Calculated properties

| Compound | Space group | System | Functional | Remark | Result |
|---|---|---|---|---|---|
| Ta self-diffusion along the Σ7 (321)[-111] symmetric tilt grain boundary in bcc Ta | - | - | GGA-PBEsol | the same calculation in r2SCAN missed its lab check | energy of formation of a Ta vacancy 1.39 eV |
| reaction Ru(cod)(CO)2* → Ru(CO)2* + cod* on Ru(0001) | - | cod: 1,5-cyclooctadiene | harmonic transition-state theory on optB88-vdW//rev-vdW-DF2 | the same calculation in rev-vdW-DF2 missed its lab check on barriers; a ligand is bound by another atom than usual; a much lower path may exist; DFT didn't follow the whole path; the saddle is mainly another motion than the bond's breaking | log₁₀(k_−1/s⁻¹), reverse step, per site with θ = 1 for each reacting adsorbate, T = 300 °C 0.1 |
| CoSi | P213 | randomly placed interstitial C atoms, 12.0 per 100 lattice sites, begun with parallel moments, atoms at rest, averaged over directions, two spin channels in parallel | PBEsol + Kubo-Greenwood | not checked against measurements; spin mixing could raise it; unreliable and perhaps mostly an artifact, as the method gives even the perfect crystal a sizable resistivity; the host has few or slow carriers, so it may be off severalfold; the interstitials may not be on their most stable site; another site could change it twofold or more; the lattice partly rebuilt itself on relaxing; a cell changed shape, which a film might not allow; not fully relaxed | residual electrical resistivity 316 micro-ohm cm; residual electrical resistivity normalized by defect concentration 26 μΩ cm per % of sites |
| gaseous IrCp2 | - | name: bis(cyclopentadienyl)iridium | G0W0@ωB97X-D3(BJ)//ωB97X-D3(BJ) | not checked against measurements | binding energy of occupied level 13 counted down from the HOMO, degenerate levels counted once 12.8 eV; binding energy of occupied level 14 counted down from the HOMO, degenerate levels counted once 13.0 eV; binding energy of occupied level 15 counted down from the HOMO, degenerate levels counted once 13.7 eV; binding energy of occupied level 16 counted down from the HOMO, degenerate levels counted once 13.9 eV; binding energy of occupied level 17 counted down from the HOMO, degenerate levels counted once 14.1 eV; binding energy of occupied level 18 counted down from the HOMO, degenerate levels counted once 17.5 eV |
| α-Al2O3 | - | complex formed by a vacancy on the Al sublattice and a Hf dopant on an Al site, charge -1, spin 1/2, about C1 symmetry, nucleus: Hf with 6 O at 1.89 to 2.23 Å, part of the defect, 7.06 Å from the atom with the most spin | DD-PBE0 on HSE06 geometries | - | atomic spin population (Voronoi partitioning) 0.000 electrons |
| rhombohedral perovskite LaAlO3 | - | complex formed by a Sr dopant on a La site and a Mg dopant on an Al site, charge 0, atom: Mg with 6 O at 1.96 to 2.19 Å, part of the defect | r2SCAN ΔSCF | such values missed their lab check, which had only other elements; the frozen core may make Mg's shifts 10 to 20% too large | Mg 2p binding energy minus that of magnesium substituting for aluminum in charge state -1 0.51 eV; initial-state Mg 2p binding-energy shift with respect to the Mg_Al defect with charge -1 0.49 eV; final-state contribution to the Mg 2p core-level shift relative to Mg on the Al site in charge state -1 0.02 eV |
| amorphous In-Zn oxide (In:Zn = 1:1) | - | hydroxyl's O at interstitial H (charge +1) | r²SCAN | such values missed their lab check; a learned potential made the glass; some sites aren't minima in HSE06; some sites include a lasting rearrangement of the glass | average absolute ¹⁷O quadrupole coupling constant C_Q for 28 sites 4.72 MHz; unsigned ¹⁷O QCC (C_Q), min. over 28 sites 2.02 MHz; ¹⁷O C_Q magnitude (max of 28 sites) 6.91 MHz; spread (1 s.d.) in the absolute value of the nuclear quadrupole coupling constant C_Q of ¹⁷O among 28 sites 1.15 MHz; mean absolute nuclear quadrupole coupling constant C_Q of oxygen-17 across the 9 sites bonded to 2 indium and 1 zinc neighbours 4.44 MHz; average absolute quadrupolar coupling constant C_Q of O-17, 8 sites bonded to 3 In 4.74 MHz |
| c-BN | - | Ni dopant on a B site, charge +1, spin 1, about Cs symmetry, nucleus: N with 4 B at 1.55 to 1.57 Å, 3.97 Å from the atom with the most spin, mean of 2 alike | r2SCAN on HSE06 geometries | in a test radical the isotropic part was over 25% off the all-electron value | ¹⁴N isotropic hyperfine coupling constant 2.58 MHz; ¹⁴N anisotropic hyperfine constant b (A∥ = a + 2b) 0.80 MHz |
| I-substituted 2H-MoSe2 (P63/mmc, 2.08% of Se replaced, N_I = 6.7×10²⁰ cm⁻³) | - | bulk layered host at its undoped r2SCAN+rVV10 lattice constants, regularly spaced neutral dopants, without spin-orbit effects | HSE06 on r2SCAN+rVV10 geometries | not checked against measurements; unreliable, as the coarse k-mesh may polarize the carriers falsely; its carriers are neither clearly free nor bound | valence band edge spin splitting (minority minus majority) 0.046 eV |
| InP | - | Ta dopant on an In site, ground-state structure at each charge state q | DD-r2SCAN | - | Ω_rel for q = +2 with E_F at the valence-band maximum 0.6 Å^3; relaxation volume ΔV_rel of the +2 charge state, Fermi energy at the conduction band edge 28.7 Å^3; change in formation energy per unit tensile biaxial strain in the (001) plane for charge state +2 with the Fermi level at the valence band maximum -3 meV/%; strain derivative of the defect formation energy under uniaxial tension along [110], charge state +2, Fermi level at the VBM -1 meV/% |
| amorphous multicomponent oxide with In, Ga and Zn cations in a mole ratio of 2:3:1 | - | O atom (bonded to 4 In; 2.73 Å from the defect) at interstitial H (charge -1; as H on metal; nearest metals In at 1.8 Å, In at 2.1 Å, Ga at 2.7 Å, Ga at 2.8 Å and In at 3.2 Å) | r²SCAN | not checked against measurements; a learned potential made the glass; the structure isn't a minimum in HSE06; usually not the lowest form at this charge; includes a lasting rearrangement of the glass; without the cell's charged background, about 0.2 eV higher per unit of positive charge; with the core hole its sign may differ | ΔE_B(O 1s, initial state) with respect to the pristine-film O average 0.32 eV; initial-state chemical shift of the O 1s XPS binding energy from the same atom's defect-free value 0.17 eV |
| otherwise clean (10-10) surface of GaN subjected to −1.5% strain in the surface plane | - | reaction CH3* + H* → CH4(g) (recombinative desorption) at two bonded surface atoms (Ga-CH3 and N-H), 1.28 nm² surface cell | transition-state theory on r2SCAN+rVV10 | this method missed its lab check on barriers | log k (base 10, s⁻¹), 700 °C 1.3; log k (base 10, s⁻¹), 900 °C 3.3; log k (base 10, s⁻¹), 1100 °C 4.8 |
| amorphous In-Zn-O with In:Zn = 5:1 | - | In atom (bonded to 6 O at 2.04 to 2.44 Å), defect-free quenched configuration #7 | r²SCAN | such values missed their lab check, which had only other elements; a learned potential made the glass | quadrupole coupling constant C_Q of ¹¹⁵In -367 MHz; asymmetry parameter η of the electric field gradient tensor 0.61 |
| a shorted capacitor of polar (Pca21) HfO2 (001) between W(110) electrodes | - | 8 cation planes thick, bcc W strained to fit the film, abrupt single-domain model, polarization counted from cubic fluorite, with 1/2 O added for each outermost cation at its top interface | RPBE on r2SCAN+rVV10 geometries | not checked against measurements | ferroelectric modulation of the two-interface mean electron barrier (P↑ minus P↓) -0.17 eV; excess energy of the P↑ state over the P↓ state 0.03 J/m² |
| amorphous multicomponent oxide with In, Ga and Zn cations in a mole ratio of 5:1:3 | - | In atom (bonded to 6 O; 3.94 Å from the defect) at an O vacancy with one H 3.0 Å away (charge -1; as H on metal; the missing O was bonded to 1 Ga and 2 Zn; the metals nearest to the vacant site are Ga at 1.6 Å, Zn at 1.7 Å, Zn at 2.0 Å, Zn at 3.0 Å and Zn at 3.2 Å) | LAK on r2SCAN geometries | such values missed their lab check, which had only other elements; a learned potential made the glass; it may ionize in a larger cell; metals trap two of the electrons, and in HSE06 such forms are almost never as stable as charge +1; the sign means little, as η is near 1 | quadrupole coupling constant C_Q of ¹¹⁵In 192 MHz |
| first transition state in water of acid Si-O bond hydrolysis in Si(OSiH3)(OH)2-OSiH3, cluster model of SiO2, with H3O⁺ | - | 4 further explicit waters, etchant at 1 mol/L, associative path; at this point: Si-O forms | B3LYP-D4/C-PCM | - | Si–O_LG distance (LG: leaving group) 1.652 Å; imaginary frequency magnitude 86 cm^-1; Si···O distance for the bond being formed 2.229 Å; bond angle between the attacking and departing groups 80 degrees |